Computed values

formula & symmetry & theory & L* & a* coordinate in CIELAB color space & colour coordinate b* & chroma in the CIE L*a*b* colour space \\
\hline
LaRh2PtB & P4/mmm, tetragonal & DFT (r2SCAN) & 78 & 0.00 & 3 & 3 \\
LaSc2Pd & P4/mmm & DFT (r2SCAN) & 82 & 0.00 & -1 & 1 \\
V4InGeC2 & P-6m2, hexagonal & DFT (r2SCAN) & 77 & 2 & 5 & 6 \\
W2AlGe3 & P4mm, tetragonal & DFT (r2SCAN) & 75 & 2 & 1 & 2 \\